Compound  Space group  Functional  Remark  Result
LiNbCo2B8  Amm2  r2SCAN meta-GGA  -  average volume per atom 8.2 A^3/atom
triclinic LaWO5  P-1, no. 2  r2SCAN+rVV10  the magnetic order is undecided  maximum local moment m_max 0.53 μB; saturation magnetization 0.06 T; energy change from FM to the most stable non-FM ordering 0.0 meV per magnetic atom